| formula | symmetry | functional | remark | result |
|---|---|---|---|---|
| Mg2 Pr1 Zn4 | I4/mmm | DFT (r2SCAN) | 4f moments left out | magnetization M 0.00 μB per atom |
| inverse spinel NiFe₂O₄ | Imma | DFT-PBE | - | cell volume per atom 10.3 Å^3/atom |